crystal  space group  system  method  remark  Seebeck coefficient S at T = 300 K and doping concentration 1e+18 cm⁻³ [μV K⁻¹]  Seebeck coefficient S at T = 300 K and doping concentration 1e+19 cm⁻³ [μV K⁻¹]  Seebeck coefficient S at T = 300 K and doping concentration 1e+20 cm⁻³ [μV K⁻¹]  Seebeck coefficient S at T = 300 K and doping concentration 1e+21 cm⁻³ [μV K⁻¹]
RbAlAs₂O₇  P-1  hole-type charge carriers  r²SCAN with spin–orbit coupling  The holes are so heavy that they may hop rather than move in bands, which the calculation assumes  719  521  323  130